DFT results

| crystal | space group | system | method | E<sub>vac</sub> − E<sub>CBM</sub> [eV] | observed |
|---|---|---|---|---|---|
| monoclinic Y2O3 | C2/m | (100) surface, 4.5 Å film | DFT (PBEsol) | 1.9 | Y2O3 (Ia-3): electron affinity = 1.84 eV |
| CdZn<sub>2</sub>O<sub>3</sub> | P3m1 | (11-20) slab, d<sub>slab</sub> = 5.1 Å | PBEsol+D3 | 4.4 | - |
| strontium telluride | - | (110) thin film, with a thickness of about 9 Å | hybrid DFT (HSE06) | 2.2 | - |
| Hg2SeTe | P3m1 | (11-20) surface, 4.4 Å film | DFT-LDA | 4.0 | - |